Calculated properties

crystal & system & functional & remark & switching barrier E_b [meV per formula unit] \\
\hline
Hf₀.₅Zr₀.₅O₂ (Pca2₁) doped with Sn at 12.5% of the cation sublattice & zero stress, single Hf₁₄Zr₁₄Sn₄O₆₄ SQS, homogeneous polarization switching via Pbcm, O ions crossing the cation planes & HSE06 on r²SCAN+rVV10 geometries & not checked against measurements & 179.8 \\